Calculated properties

NpK$_2$RbF$_6$ (space group P2$_1$/c, No. 14); r2SCAN; average electron effective mass 0.58 m0